* AlCl3 on hydroxylated anatase TiO2(001) with 4.7 terminal OH per nm², molecular adsorption, coverage 0.78 nm⁻²: r2SCAN+rVV10 (remark: the real surface's reconstruction is left out) deformation energy of the surface 0.56 eV, deformation energy of the adsorbate 0.59 eV, interaction energy of the deformed adsorbate and surface -3.37 eV, nonlocal dispersion term of the adsorption energy -0.27 eV, zero-point energy change on adsorption 0.03 eV, highest harmonic wavenumber of the adsorbate 696 cm-1
* RuO4 on θ = 0.25 ML O (fcc hollows, 2×2) on Ir(111), molecular adsorption, coverage 0.98 nm⁻²: r2SCAN+rVV10 (remark: a bond of the surface opens) deformation energy of the surface 0.46 eV, deformation energy of the adsorbate 1.54 eV, interaction energy of the deformed adsorbate and surface -4.50 eV, nonlocal dispersion term of the adsorption energy -0.56 eV, zero-point energy change on adsorption -0.01 eV, highest harmonic wavenumber of the adsorbate 958 cm-1